Calculated properties

Calculations on BaGaBi2 (I4/mmm) with DFT (r2SCAN) yield a shear modulus of 10 GPa and a Young's modulus of 27 GPa.
Calculations on rock-salt LaTe (Fm-3m) with DFT (r2SCAN) yield a lowest optical vibration at Γ of 148 cm⁻¹ and a highest vibration at Γ, without the longitudinal shift of 148 cm⁻¹.
With hybrid DFT (HSE06), we obtain for LiAsTeO6 (P-31c) a computed band gap of 4.74 eV.
With DFT (r2SCAN), we obtain for ScRbO2 (R-3m) a bulk modulus of 106 GPa.
Calculations on W5Ge3 (I4/mcm) with DFT (r2SCAN) yield a shear modulus of 97 GPa and a Young's modulus of 259 GPa.
With DFT (r2SCAN), we obtain for InAg8 (I4/mmm) a bulk modulus of 99 GPa.
With DFT (r2SCAN), we obtain for Al2Mo3Nb3 (R32) a width of the hyperbolic range of photon energy of 0.00 eV, a chroma C* of 2, a lightness L* of 79.4, a redness a* of 2, a yellowness b* of -1 and a least plasma energy over polarisations of 2.91 eV.
With DFT (r2SCAN), we obtain for InCdAsS(100) surface (Pmn21) a surface energy of 0.50 J/m2.
With DFT (r2SCAN), we obtain for CuNi2B (Cmcm) (spin-orbit: if heavy) a resistivity at 300 K of a square wire 8 nm wide in r2SCAN, with any correction for spin-orbit coupling of 18.7 μΩ cm.
With DFT (r2SCAN), we obtain for SrAg2O2 (I41/amd) a bulk modulus of 75 GPa.
With Boltzmann equation in r²SCAN+U, with Li's mass set to 24.3, we obtain for MgLiAsO4 (Pnma) (temperature: 300, mass of: Li, mass: 24.3) a mean lattice thermal conductivity at 300 K by the Boltzmann equation in r2SCAN+U, with one element's mass changed of 2.42 W/(m K), a lattice thermal conductivity in its best direction at 300 K by the Boltzmann equation in r2SCAN+U, with one element's mass changed of 2.81 W/(m K), a lattice thermal conductivity in its worst direction at 300 K by the Boltzmann equation in r2SCAN+U, with one element's mass changed of 1.81 W/(m K), a ratio of the best direction's lattice thermal conductivity to the worst's at 300 K by the Boltzmann equation in r2SCAN+U, with one element's mass changed of 1.56, a mean lattice thermal conductivity with one isotope of each element at 300 K by the Boltzmann equation in r2SCAN+U, with one element's mass changed of 2.44 W/(m K) and a mean width of the phonons, as a share of their frequency, at 300 K by the Boltzmann equation in r2SCAN+U, with one element's mass changed of 5.31 %.
Calculations on ZrHf2N4 (Pnma) with hybrid DFT (HSE06) yield a computed band gap of 2.00 eV.